{"compound": "α-cristobalite SiO2(101) with 4.9 Q3 silanols (single Si-OH) per nm²", "system": "reaction O-BCl2* + H2O → O-BCl(OH)* + HCl (co-reactant's ligand exchange; following O-H* + BCl3 → O-BCl2* + HCl; the grafted B is bonded to one O of the surface), 1.63 nm² slab cell", "method": "r²SCAN+rVV10", "ZPE contribution to the surface reaction barrier E_a, referenced to the adsorbed reactant [eV]": -0.10, "ZPE correction to the transition state energy, referenced to the separated reactants [eV]": 0.05, "ZPE correction to the adsorption energy of the unreacted adsorbed state [eV]": 0.14, "zero-point correction to ΔE_rxn, from the separated reactants to the separated products [eV]": -0.01}